hybrid DFT (HSE06) gives orthorhombic MnRu$_{5}$Co$_{6}$ [Cmmm] an electronic DOS in a window of about ±0.4 eV centered on the Fermi energy of 0.526 states/eV per atom, a spin polarisation near the Fermi level of 10.64 % and a largest local magnetic moment (spin contribution) of 3.701 μ_B.